Computed values

Li₃LaSm₂Se₆ [C2/m, monoclinic]
functional: r2SCAN
mean atomic volume: 24.9 Å^3/atom

Nb₅Mo₄Cu [P4/mmm, tetragonal]
functional: r2SCAN
E_f: -0.06 eV/atom

V₄InGaC₂ [P6̄m2, hexagonal]
functional: r2SCAN
unscreened plasma frequency: 3.63 eV
rms Fermi velocity ⟨v_F²⟩^(1/2): 3.21 ×10⁵ m/s
bulk resistivity × electron mean free path: 13.1 ×10⁻¹⁶ Ω m²
minimum plasma frequency: 2.54 eV
highest plasma frequency ωp in any direction: 4.07 eV
product of bulk resistivity and mean free path (ρ0λ) along the optimal axis: 10.8 ×10⁻¹⁶ Ω m²

ScPt₅Sb [P4/mmm, tetragonal]
functional: HSE06
bandgap calculated with spin–orbit coupling (SOC): 0.00 eV

ScMn₆GaSn₅ [P6̄m2, hexagonal]
functional: r2SCAN
remark: metallic, and in good metals electrons carry most of the heat
bulk/shear modulus ratio: 1.29
longitudinal speed of sound: 4.35 km s⁻¹
speed of sound (transverse waves): 2.68 km s⁻¹
mean acoustic wave velocity: 2.96 km s⁻¹
TD: 335 K
minimum lattice contribution to the thermal conductivity: 0.78 W/mK

YCo₂In₅ [Immm, orthorhombic]
functional: r2SCAN
Bader volume averaged over Y sites: 19.1 Å3
Bader volume averaged over Co sites: 17.9 Å3
Bader volume averaged over In sites: 22.7 Å3

ScZr₂Ir₄Zn [R3̄m, rhombohedral]
functional: r2SCAN
zinc 3d occupation number per atom: 10
DOS-weighted average of E − EF over occupied Zn 3d states: -7.56 eV

Na3NbF7 [Cm]
functional: r2SCAN
E_f: -3.16 eV/atom

KPrF₄ [Pnma, orthorhombic]
functional: r2SCAN
Bader volume averaged over K sites: 18.5 Å3
Bader volume averaged over Pr sites: 16.0 Å3
Bader volume averaged over F sites: 14.4 Å3

Ag₄GaSn [Imma, orthorhombic]
functional: r2SCAN
density of states at the Fermi level with spin-orbit coupling: 0.29 per eV per atom

Rb₈Sb₂Se [Immm, orthorhombic]
functional: r²SCAN + spin-orbit coupling
spin splitting ΔEVB: 0.00 meV
k-linear spin-splitting coefficient of the valence band: 0.00 eV Å
magnitude of the conduction-band spin splitting: 0.00 meV
conduction-band spin-splitting constant α: 0.00 eV Å

Hf₆AuSn [Pm3̄, cubic]
functional: r2SCAN
EFG Vzz (Hf): 16.6 ×10²¹ V/m²
EFG asymmetry parameter η at the Hf site: 0.88
Hf quadrupolar coupling constant CQ (absolute value): 1351 MHz
highest pure quadrupole resonance frequency of hafnium: 265 MHz
EFG Vzz (Au): 0.00 ×10²¹ V/m²
EFG Vzz (Sn): 0.00 ×10²¹ V/m²

Sr3(BH4)3(BO3) [Cmc21]
functional: r2SCAN
average Sr Bader charge: 1.65 e
average H Bader charge: -0.66 e
average B Bader charge: 1.94 e
average O Bader charge: -1.61 e

CaYAg₁₀ [Pmmm, orthorhombic]
functional: r2SCAN
perceptual lightness L*: 90
a*: -2
colour coordinate b*: 13
CIE 1976 a,b chroma: 13

Tl₃MnCl₇ [P4/mbm, tetragonal]
functional: r²SCAN+U+rVV10
minimum Mn–Cl interatomic distance: 2.27 angstrom
minimum Tl–Cl interatomic distance: 3.18 angstrom

Ca₂PdZn₃Ga₄ [P4̄m2, tetragonal]
functional: r2SCAN
worst-axis ρ0λ: 18.6 ×10⁻¹⁶ Ω m²

ordered Zr₃In₀.₅Ga₀.₅ [P4/mmm, tetragonal]
functional: r2SCAN
bulk modulus B0: 102 GPa

SrCu₄Sb₂ [P4₂/mnm, tetragonal]
functional: r2SCAN
unscreened plasma energy of the conduction electrons: 3.55 eV
minimum Drude plasma frequency over polarization directions: 3.13 eV
energy of the lowest-lying plasmon: 13.88 eV
localised surface plasmon Q factor (−ε1/ε2) for 633 nm light: 0.08
total solar absorptance of an opaque surface: 47 %
T_lum (film thickness 10 nm): 28 %

NaCoRhF₆ [P312, trigonal]
functional: HSE06
theoretical band gap Eg: 4.18 eV

Co2Pt3 [I4/mmm]
functional: r2SCAN
Co atomic magnetic moment μ(Co): 2.24 μB

C₂H₈Cl₂CuN₄ [C2/c, monoclinic]
functional: r²SCAN+rVV10
conduction-band effective mass along b: 42 mₑ
electron m* at 11° relative to the a axis: 43 mₑ

Ca₂YZn₃ [Cmmm, orthorhombic]
functional: r2SCAN
bulk modulus B0: 44 GPa

vistepite (Mn₄SnH₂Si₄B₂O₁₈)
functional: r²SCAN+U shifted to the HSE06 gap
direct absorption onset at α = 1 μm⁻¹: 5.31 eV
theoretical absorption onset relative to the band gap: 0.78 eV
direct absorption onset at α = 10 μm⁻¹: 7.07 eV
direct absorption coefficient at 589 nm: 0.00 per μm
ideal PCE at 0.5 μm absorber thickness (direct transitions only): 0.0 %

Ca₂AgAu₆ [P3̄m1, trigonal]
functional: r2SCAN
ratio of absorption cross-section to particle volume for a small sphere suspended in water at wavelengths of 400 to 700 nm: 29 μm²/μm³
ratio of absorption cross-section to particle volume for a small sphere suspended in water at wavelengths of 700 to 1350 nm: 4.0 μm²/μm³

Sm3Os [Pnma]
functional: r2SCAN
bulk modulus B0: 59 GPa

ordered BaTe₀.₂₅Se₀.₇₅ [Pmmm, orthorhombic]
functional: r²SCAN+rVV10
E_f: -2.31 eV/atom

Sr₃LaBi₄Cu₂O₁₂ [P1, triclinic]
functional: r²SCAN+U+rVV10
average Sr Bader charge: 1.61 e
average La Bader charge: 2.12 e
average Bi Bader charge: 1.56 e
average Cu Bader charge: 1.14 e
average O Bader charge: -1.29 e

YPd [Cmcm]
functional: r2SCAN
EFG Vzz (Y): 0.88 ×10²¹ V/m²
EFG asymmetry parameter η at the Y site: 0.90

Y12Ru6Sn [Im-3]
functional: r2SCAN
fractional change in magnetic moment per fractional change in volume: 5.30
bulk modulus B: 63.4 GPa

Ba₂P₂O₇ [Amm2, orthorhombic]
functional: r2SCAN
E_f: -2.98 eV/atom

RbLi₂InBr₆ [R3̄, rhombohedral]
functional: r²SCAN+rVV10
E above hull: 18 meV atom⁻¹
crystal binding energy relative to isolated atoms: 3.06 eV/atom
crystal density: 3.60 g/cm^3

Ti8ON4 [P-4m2]
functional: r2SCAN
width of the hyperbolic frequency range: 0.00 eV
average interband ε₂ between 800 and 2500 nm: 46